| Compound | System | Method | Remark | Result |
|---|---|---|---|---|
| an extra B atom in amorphous Ti60Ni40 | mean over cells | r2SCAN on a learned potential's geometries | the chain of hops may not join up in DFT; a learned potential made the glass | mean hop length along the easiest endless path 1.8 Å |
| AbbA CbbC-stacked GaSe-type Ga2SeTe bilayer, upper layer Se-Ga-Ga-Te and lower layer Te-Ga-Ga-Se from the bottom | sites lettered from the bottom, anions in capitals | optB86b-vdW | not checked against measurements; sensitive to the choice of valence shells | energy difference from the AbbA BaaB stacking -13.35 meV per unit cell; perpendicular distance between facing atomic planes of neighbouring layers 3.044 Å |